Calculated properties

compound	symmetry	case	method	remark	γ_surf [J/m^2]
MgSc3Ru2	P4/mmm	(110) surface, 6.8 Å film	vdW-DF2	doubtful: it includes the strain energy of another functional's geometry	1.45
Ti4Ru	R-3m	(10-10) surface, 8.9 Å film	r²SCAN+D3(BJ)	-	2.88
InCdBr3 (indium cadmium bromide)	Pnma	(010) face, 8.1 Å thick	N12	doubtful: it includes the strain energy of another functional's geometry	-0.01
Ga2MgN4Si (100) surface	I-42m	9.1 Å thick	GGA-PBEsol	-	3.29
Ti2Rh3Cu intermetallic	P-3m1	(10-10) face, 3.7 Å thick	rev-vdW-DF2	doubtful: it includes the strain energy of another functional's geometry	2.48
Ag2Cr2S6Sb (010) surface	C2/m	5.4 Å thick	SevenNet-l3i5 (machine-learned potential)	-	0.40
In2V2O7 (indium vanadium oxide)	C2/m	(110) face, 5.1 Å thick	vdW-DF-cx	doubtful: it includes the strain energy of another functional's geometry	0.82
Ag2GeSTe2 (100) surface	Cmc2_1	6.5 Å thick	r2SCAN meta-GGA	-	0.14